Calculated properties

r2SCAN+rVV10 on r2SCAN geometries run on TiN (Fm3̄m), cleavage fracture on a (100) plane decorated with Cu_Ti substitutional defects, 2.79 Cu/nm² (1 per 4 in-plane primitive cells), charge-neutral cell, cleaved between planes 2.12 Å apart, Ti and N in the outermost layer of both faces (remark: not checked against measurements) finished: segregation energy per Cu atom from the bulk to the relaxed fracture surface (negative for an embrittler) = -0.52 eV, relative change in relaxed work of separation with respect to the pure crystal = -6.5 %, relaxed cleavage energy (sum over both faces) = 3.35 J m⁻²